Computed values

According to DFT-PBEsol, Hf$_{0.5}$Zr$_{0.5}$O$_2$:Sc,P (3.12 and 3.12 cat%, respectively) in the monoclinic P21/c phase (zero stress, one Hf$_{15}$Zr$_{15}$ScPO$_{64}$ special quasirandom structure (SQS)) (remark: not checked against measurements) has a relative energy with respect to the ferroelectric Pca2_1 phase of -46.8 meV per formula unit. According to DFT (LDA), N/Cl anion-site codoped P21/c monoclinic ZrO$_2$ at 3.12% and 3.12% of anion sites respectively (no applied stress or strain, modeled with a Zr$_{32}$O$_{60}$N$_2$Cl$_2$ cell) (remark: not checked against measurements) has a relative energy with respect to the ferroelectric Pca2_1 phase of -47.3 meV per formula unit. According to HSE06 on r²SCAN+rVV10 geometries, t-phase Hf$_{0.5}$Zr$_{0.5}$O$_2$ (space group P42/nmc) with 6.25 cation% Ga and 6.25 cation% P (zero stress, one Hf$_{14}$Zr$_{14}$Ga$_2$P$_2$O$_{64}$ special quasirandom structure (SQS)) (remark: the same calculation in r2SCAN+rVV10 missed its lab check; the tetragonal cell is distorted, and is tetragonal only on average) has a relative energy with respect to the ferroelectric Pca2_1 phase of -88.0 meV per formula unit. According to r²SCAN+rVV10, aluminum and vanadium co-doped HfO$_2$, antipolar orthorhombic phase (Pbca), at 3.12% and 3.12% of cation sites, respectively (zero stress, one Hf$_{30}$AlVO$_{64}$ special quasirandom structure (SQS)) (remark: not checked against measurements) has a relative energy with respect to the ferroelectric Pca2_1 phase of -10.6 meV per formula unit. According to r²SCAN+rVV10, La/Y co-doped o-HfO$_2$ (nonpolar Pbcn, 3.12 cation% La, 3.12 cation% Y, 1.56% of O sites vacant for charge compensation) (zero stress, one Hf$_{30}$LaYO$_{63}$ special quasirandom structure (SQS)) (remark: not checked against measurements) has a relative energy with respect to the ferroelectric Pca2_1 phase of 78.7 meV per formula unit. At the DFT (LDA) level, tetragonal (P42/nmc) Hf0.5Zr0.5O2 with La on 3.12% of the cation sites and P on 3.12% of the cation sites (stress-free, one quasi-random Hf15Zr15LaPO64 cell) (remark: the same calculation in r2SCAN+rVV10 missed its lab check) shows a relative energy with respect to the ferroelectric Pca2_1 phase of -37.1 meV per formula unit. According to HSE06 on r²SCAN+rVV10 geometries, non-polar orthorhombic (Pbcn) HfO2 with Ca on 3.12% of the cation sites and W on 3.12% of the cation sites (stress-free, one quasi-random Hf30CaWO64 cell) (remark: not checked against measurements) has a relative energy with respect to the ferroelectric Pca2_1 phase of -14.8 meV per formula unit. At the DFT-PBEsol level, Al-doped, O-deficient tetragonal Hf$_{0.75}$Zr$_{0.25}$O$_2$ (P42/nmc) with Al on 6.25% of cation sites and compensating vacancies on 1.56% of O sites (zero stress, one Hf$_{23}$Zr$_7$Al$_2$O$_{63}$ special quasirandom structure (SQS)) (remark: the same calculation in r2SCAN+rVV10 missed its lab check; the tetragonal cell is distorted, and is tetragonal only on average) shows a relative energy with respect to the ferroelectric Pca2_1 phase of 23.8 meV per formula unit.